We ran PBEsol on a two-dimensional (2D) nanosheet of VCrCl$_{6}$ (-0.5% in-plane uniaxial strain perpendicular to the shortest lattice vector) and found that its magnetic moment is 0.62 μB/atom. We ran PBE on tetragonal Fe$_{3}$Rh$_{2}$Co$_{3}$Ga$_{2}$ (#99) and found that its magnetic moment is 1.41 μB/atom. When Gd2O2Te (I4/mmm) is calculated with HSE06, the magnetic moment is 2.80 μB/atom. When triclinic Li$_{2}$NiW$_{2}$O$_{8}$ (#2) (under biaxial strain of +1% in the (010) plane) is calculated with mBJ, the magnetic moment is 0.15 μB/atom. We ran PBEsol on TiPtSe2Te2 (P-3m1) (at 1 GPa) and found that its magnetic moment is 0.00 μB/atom. We ran PBEsol on La2FeCoO6 (C2/c) and found that its magnetic moment is 0.44 μB/atom. When trigonal MnFePtNi (#156) is calculated with PBEsol (remark: doubtful), the magnetic moment is 0.08 μB/atom. We ran PBE on Cr4Mn4Ge7 (I4/mmm) and found that its magnetic moment is 1.16 μB/atom. When orthorhombic MnTe (#63) (uniaxial [010] strain of +1.2%) is calculated with rev-vdW-DF2, the magnetic moment is 0.00 μB/atom. We ran PBE+U on EuFe6Sn6 (Cmcm) and found that its magnetic moment is 0.47 μB/atom. We ran rSCAN on tetragonal Sr$_{2}$NiWO$_{6}$ (#87) and found that its magnetic moment is 0.20 μB/atom. When rhombohedral Fe$_{3}$PbSn (#166) (+5.4% shear deformation between [0001] and [1-100]) is calculated with PBE, the magnetic moment is 1.28 μB/atom.